- alpha-Al2O3 (R-3c), at 6 GPa: GGA-PBEsol lowest zone-centre optic mode frequency (negative when imaginary) 312.6 1/cm, average high-frequency dielectric constant 3.239; vs experiment: Al2O3 (R-3c) at ambient pressure: electronic permittivity = 3.1 (single crystal, 300 K)
- Al₃P₂As (Imm2): GGA-PBEsol lowest zone-centre optic mode frequency (negative when imaginary) 106.1 1/cm, average high-frequency dielectric constant 8.697, n_avg (long-wavelength limit, mean over directions) 2.949
- SnGe3Si2Sb8 (Pm): MACE-MPA-0 (machine-learned potential) lowest zone-centre optic mode frequency (negative when imaginary) -37.82 1/cm
- SiGe (I-4m2): MACE-MPA-0 (machine-learned potential) lowest zone-centre optic mode frequency (negative when imaginary) 93.15 1/cm
- B4NP3 (Pmm2): PET-MAD-S 1.6+D3(BJ) (machine-learned potential) lowest zone-centre optic mode frequency (negative when imaginary) 281.4 1/cm
- WPCl, sheet: PET-OMAD-S (machine-learned potential) lowest zone-centre optic mode frequency (negative when imaginary) 203.1 1/cm
- ordered In₁.₅Ga₀.₅AsBi (R3m): GGA-PBE lowest zone-centre optic mode frequency (negative when imaginary) 23.78 1/cm
- In₃P₂As (Cm): MACE-MPA-0 (machine-learned potential) lowest zone-centre optic mode frequency (negative when imaginary) 51.93 1/cm